Crystal	Symmetry	Case	Theory	Remark	Result
wurtzite-stannite copper zinc silicon selenide	-	Al_Zn	r²SCAN with HSE06 band edges	-	transition level above valence band (+1/0) 1.66 eV; transition level below conduction band (+1/0) 0.02 eV
rock salt potassium hydride	-	V_K	r²SCAN with HSE06 band edges	further charges may be stable	transition level above valence band (+1/-1) 2.22 eV; transition level below conduction band (+1/-1) 2.28 eV
orthorhombic Ag2BiSbSe4	Imma, No. 74	V_Bi	hybrid DFT (HSE06)	-	transition level above valence band (0/-1) 0.00 eV; transition level below conduction band (0/-1) 0.66 eV; transition level above valence band (-1/-2) 0.00 eV; transition level below conduction band (-1/-2) 0.66 eV; transition level above valence band (-2/-3) 0.00 eV; transition level below conduction band (-2/-3) 0.66 eV
rhombohedral Sc3In3ZrSe8	R-3m, No. 166	Sc_Zr	r²SCAN+rVV10 with HSE06 band edges	-	transition level above valence band (0/-1) 0.00 eV; transition level below conduction band (0/-1) 0.29 eV